Computed values

At the DFT-PBEsol level, HgMgSTe3Zn2 [No. 38] shows an average volume per atom of 28 Å^3/atom.